First-principles data

Compound  System  Functional  Remark  Result
decomposition of AlCl3* to AlCl2* + Cl* over Al/Sc-terminated Al3Sc(111) in the presence of preadsorbed atomic iodine (5.2 atoms/nm²)  1.16 nm² cell  rev-vdW-DF2  the saddle has no imaginary mode on a rigid slab; the layer rearranges into a higher form than its reference, and a lower one may exist  Al-Cl distance in the transition state (breaking bond) 3.13 Å; net Bader charge on the adsorbate in the transition state -0.89 e; zero-point correction to the forward barrier -0.02 eV
AlBrCl(ads) → AlBr(ads) + Cl(ads) on Al-terminated D023-ZrAl3(110)  -  rev-vdW-DF2  -  Al-Cl distance in the transition state (breaking bond) 3.11 Å; magnitude of the transition state's imaginary frequency (rigid slab) 75 cm-1; net Bader charge on the adsorbate in the transition state -0.97 e; zero-point correction to the forward barrier -0.01 eV